DFT results

Calculations on the recoil ejection of Cl from the surface of slab of Si(100)-(2×1) with each dimer atom capped by one H and HCl subsequently added at an areal density of 3.4 nm⁻² (topmost Cl, bonded to 1 surface Si atom, initial velocity along the outward normal, 1.18 nm² supercell, T = 0 K) with r²SCAN molecular dynamics (remark: this method missed its lab check on differences between elements' cohesive energies) yield a threshold recoil energy (at which the Cl leaves as Cl3Si) of 4.65 eV.